Simulation summary

| Formula | Symmetry | Functional | Mass density [g cm⁻³] | Energy relative to the most stable decomposition products [meV/atom] | Cohesive energy Ec [eV per atom] | Total DOS at the Fermi energy [per eV per atom] |
|---|---|---|---|---|---|---|
| hexagonal Ga2Rh3Ba | P6/mmm, No. 191 | r2SCAN meta-GGA | 8.85 | -46 | 4.67 | 0.39 |